r2SCAN gives the (010) surface of Be2Zn3SSe4 (Cm) (7.6 Å film) an IP of 6.15 eV.
MACE-MPA-0 (machine-learned potential) predicts that a neutral Nb-on-Si antisite in NbWSiC3 (P3m1) (24-atom cell, from the pure elements) has a ΔE_f of 0.89 eV.
LDA predicts that a neutral Cl vacancy in a sheet of CoCl3 (32-atom cell) has a total spin moment per cell of 2.994 Bohr magnetons and a highest spin moment of any atom of 1.151 Bohr magnetons.
r2SCAN gives Ba2Ru2AsPF2 (Imma) a formation energy per atom of -2.18 eV per atom.
HISS predicts that a (110)-oriented surface of Mn2AlSi (P4/mmm) (8.1 Å slab) has an average DOS within approximately ±0.2 eV of the Fermi level of 0.395 states/eV per atom, a near-E_F spin polarization of -51.62 % and a highest spin moment of any atom of 3.932 Bohr magnetons.
r²SCAN+rVV10 predicts that 1T-platinum disulfide has a calculated widest band gap in the vicinity of the Fermi level of 0.762 eV and a calculated energy gap between occupied and unoccupied states of 0.762 eV. Measurements on it find a band gap of 0.95 eV (layer-type structure).
r2SCAN predicts that La2Pt4Ga3Si (C222) has an average DOS within approximately ±0.4 eV of the Fermi level of 0.489 states/eV per atom.
WC predicts that the (100) surface of tetragonal CsAuBr3 perovskite (I4/mmm) (7.6 Å film) has a calculated energy band gap of 1.32 eV. Experiment gives bulk CsAuBr3 (distorted perovskite, I4/mmm) an optical gap of 1.6 eV (optical reflectivity).
PBEsol predicts that a neutral vacancy on the lithium sublattice (V_Li) in LiCa2ReO6 (C2/m) (40 atoms per supercell) (remark: doubtful: the moment doesn't fit the electron count, so bands are partly filled on this k-mesh) has a total spin moment per cell of 0.880 Bohr magnetons and a highest spin moment of any atom of 0.061 Bohr magnetons.
PBEsol predicts that Sr4In2Ga (R-3m) has a lowest zone-center optical phonon frequency (negative if imaginary) of 53.81 cm⁻¹.
HSE06 predicts that a strontium atom occupying an yttrium lattice site (Sr_Y) in YMnNi4 (F-43m) (1 out of 4) has an average DOS within approximately ±0.4 eV of the Fermi level of 0.402 states/eV per atom, a near-E_F spin polarization of -46.12 %, a total spin moment per cell of 23.85 Bohr magnetons and a highest spin moment of any atom of 4.420 Bohr magnetons.
HSE06 gives Ca2HfPbO6 (P21/c) a calculated widest band gap in the vicinity of the Fermi level of 3.902 eV and a calculated energy gap between occupied and unoccupied states of 3.902 eV.
LDA gives neutral hydrogen at an interstitial site (H_i) in NaHgBiF6 (P3) (27 atoms per supercell) a total spin moment per cell of 1 Bohr magnetons and a highest spin moment of any atom of 0.654 Bohr magnetons.
LDA predicts that Mg3Zn5S3O2SeTe2 (Pmm2) (remark: doubtful: it includes the strain energy of another functional's geometry) has an alloy formation enthalpy from the Pmm2 parent compounds Zn8S3O2SeTe2 and Mg8S3O2SeTe2 of -30.64 meV atom⁻¹.
r²SCAN+D3(BJ) predicts that Zr4Se2Te3S3 (Cm) has a formation energy per atom of -1.48 eV per atom.
r2SCAN gives a (010)-oriented surface of Sc6O5 (C2/m) (14.1 Å slab) a surface energy of 1.62 J/m².
SCAN gives a lutetium substitutional (Lu_Sn) in α-tin (Fd-3m) (3.12% Lu doping) an average DOS within approximately ±0.4 eV of the Fermi level of 0.198 states/eV per atom.
PBEsol predicts that a (110)-oriented surface of Nb5Mo3 (P4/mmm) (4.5 Å slab) has an E_vac − E_F of 4.50 eV.
EAM (force field) predicts that a (11-20)-oriented surface of TaCu2 (P6/mmm) (4.2 Å slab) has a surface energy of 1.62 J/m².
r2SCAN gives YRuPdSi2 (I-4m2) an average DOS within approximately ±0.4 eV of the Fermi level of 0.417 states/eV per atom.
r2SCAN predicts that a (010)-oriented surface of Zn2SnSiN4 (Pmn21) (11.2 Å slab) has a calculated energy band gap of 1.54 eV.
HSE06 gives SrNiO3 (Pm-3m) (remark: doubtful) an average DOS within approximately ±0.4 eV of the Fermi level of 0.260 states/eV per atom and a highest spin moment of any atom of 1.034 Bohr magnetons.
r2SCAN gives a neutral vacancy on the germanium sublattice (V_Ge) (next to 1 C) in Ge3Si8C (Cm) (36 atoms per supercell) an average DOS within approximately ±0.4 eV of the Fermi level of 0.153 states/eV per atom.
PBEsol predicts that a zirconium atom occupying a titanium lattice site (Zr_Ti) (site 4 of 4) in Hf3Ti4N7 (I4mm) (12.5% Zr doping) has an average DOS within approximately ±0.4 eV of the Fermi level of 0.380 states/eV per atom.
HSE06 predicts that an arsenic atom occupying an antimony lattice site (As_Sb) in LaYSbBi (R3m) (1 out of 7) has an average DOS within approximately ±0.4 eV of the Fermi level of 0.113 states/eV per atom.
r²SCAN+D3(BJ)-ATM gives a (100)-oriented surface of RbLi2F3 (I4/mmm) (7.7 Å slab) a surface energy of 0.59 J/m².
r2SCAN predicts that a (11-20)-oriented surface of CoNi2Zn (R-3m) (3.8 Å slab) has an average DOS within approximately ±0.2 eV of the Fermi level of 0.822 states/eV per atom, a near-E_F spin polarization of -57.74 % and a highest spin moment of any atom of 2.158 Bohr magnetons.
r²SCAN+rVV10 gives neutral chlorine on the bromine site (Cl_Br) in Cs2RuCl2Br4 (I4/mmm) (36-atom cell, chemical potentials of the pure elements) a ΔE_f of -0.29 eV.
r2SCAN gives a germanium atom occupying an indium lattice site (Ge_In) (site 4 of 4) in ScIn4AlN6 (P3m1) (1 out of 16) a calculated widest band gap in the vicinity of the Fermi level of 0.646 eV and a calculated energy gap between occupied and unoccupied states of 0.000 eV.
optB88-vdW gives a tin atom occupying a magnesium lattice site (Sn_Mg) (next to 4 Mg and 4 Zr) in Mg2ZrRh (F-43m) (1 out of 16) an average DOS within approximately ±0.4 eV of the Fermi level of 0.761 states/eV per atom.
PBEsol predicts that Nb4Ni (Fmmm) (remark: without LO-TO splitting) has a highest optical phonon frequency at Γ of 248 cm⁻¹.
PBEsol predicts that the (100) surface of Mn5ZnGa2 (I4/mmm) (9.4 Å film) (remark: doubtful) has an E_vac − E_F of 4.55 eV.